Compound, Space group, Case, Theory, Remark, Result, experimental value
TeSe, C2, "neutral Te monovacancy (site 2 of 2), 36-atom cell, Se-rich", PBE+D3, doubtful: it includes the strain energy of another functional's geometry, defect formation enthalpy ΔHf 1.07 eV, -
elemental ruthenium(001), Fm-3m, 5.6 Å film, r2SCAN meta-GGA, -, "near-Fermi-level density of states (DOS, window half-width ≈ 0.2 eV) 1.584 states/eV per atom", -
zinc monoxide, -, "(110)-cut slab, about 10 Å thick, with Cd for the outermost Zn", DFT (PBE), -, avg. NN distance rNN 2.013 Å; vertical distance between the top and bottom atoms 8.632 Å; distance from a substituent to the closest unsubstituted atom of the slab 2.133 Å, -
face-centered cubic metallic silver(110), -, 5.7 Å film, EAM (force field), -, surface energy per unit area 0.76 J/m^2, Ag (Fm-3m): mean surface energy 1.14 J/m²
SrCd₂Sb₂(11-20), P-3m1, 7.1 Å film, PET-MAD-S 1.6 (machine-learned potential), -, surface energy per unit area 0.58 J/m^2, -
TiNbAl₆, C2/m, -, DFT (PBE), -, a-axis lattice constant 9.462 Å; lattice parameter b 3.842 Å; length of lattice vector c 7.693 Å; density 3.935 g/cm³; avg. NN distance rNN 2.714 Å; cell angle beta (conventional cell) 114.0 deg, -
ordered Sn₀.₅Ge₀.₅Se₀.₂₅Te₀.₇₅, Pm, "two-dimensional crystal, 2 layers", HSE06@PBE, "doubtful: the step to a band edge, which was taken from another method's bands, may not hold here", calculated band gap Eg 0.38 eV, -
ScIn3N4, Pm-3m, "neutral Sc vacancy, 32-atom cell, from the pure elements", DFT (PBE), doubtful: it includes the strain energy of another functional's geometry, defect formation enthalpy ΔHf 8.53 eV, -
InScO₃, P6₃/mmc, -, DFT (PBE), -, E_form -2.50 eV/atom, -
wurtzite InN, P63mc, "(11-20) surface, 9.0 Å film", DFT (PBE), -, surface energy per unit area 1.26 J/m^2, -
ordered NbAs₀.₅P₀.₅, Imm2, -, DFT (PBEsol), -, "near-Fermi-level density of states (DOS, window half-width ≈ 0.2 eV) 0.185 states/eV per atom", -
W3MoS4TeSe3, Pm, -, DFT-LDA, doubtful: it includes the strain energy of another functional's geometry, "energy of mixing ΔE_mix (reference states: W₃MoS₄Se₄ and W₃MoS₄Te₄, both in space group Pm) 7.807 meV/atom", -
Zr4Ru2N, Fd-3m, "neutral O interstitial, 28-atom cell", AM05, -, calculated ε(lowest unoccupied) − ε(highest occupied) 0.000 eV, -
Al₂Cu(0001), P-3m1, 12.4 Å film, DFT (PBE), -, work function φ 4.26 eV, -
Cs₂SnBrCl₅, I4mm, -, DFT (PBEsol), -, bulk modulus 11 GPa, -
Mo3VS8, Pmm2, "Re substituting for Mo (site 1 of 3), 1 in 6", PBE+D3(BJ), -, a-axis lattice constant 3.136 Å; lattice parameter b 11.71 Å; length of lattice vector c 5.438 Å; mean dopant–neighbour distance over the 6 closest atoms 2.388 Å; relative change in volume per atom -1.931 %, -